{"compound": "Al₂PSb", "space_group": "Fdd2, #43", "system": "I-4 order", "method": "M06-HF", "theoretical band gap Eg [eV]": 5.64}
{"compound": "CeCO", "space_group": "C2/m, #12", "method": "PBEsol+SOC", "theoretical band gap Eg [eV]": 0.00}
{"compound": "PbH₃Cl", "space_group": "Cmc2₁, #36", "method": "vdW-DF", "theoretical band gap Eg [eV]": 3.26}
{"compound": "Ga₄As₃Bi", "space_group": "P4̄3m, #215", "method": "hybrid DFT (HSE06)", "theoretical band gap Eg [eV]": 0.27}